formula & symmetry & method & least pitch of two waveguides at 1310 nm [nm] \\
\hline
YSb$_{3}$Se$_{6}$ & P2$_{1}$/m & MPB, on r²SCAN with the gap of HSE06 & 840 \\
CuGaAl4Se8 & P-42m & MPB, on r²SCAN with the gap of HSE06 & 1421 \\
PtHfS4 & P-3m1 & MPB, on r²SCAN+rVV10 with the gap of HSE06 & 879 \\
LaMg$_{5}$Sb$_{9}$Se$_{9}$S$_{11}$ & Cm & MPB, on r²SCAN with the gap of HSE06 & 1080 \\